When W at the (11-22)[1-100] symmetric tilt grain boundary in hcp Ru (one solute atom per 0.95 nm²) is calculated with PBEsol (remark: the same calculation in r2SCAN missed its lab check), the segregation energy from a substitutional site in bulk Ru (negative if bound) (most stable site) is -0.18 eV.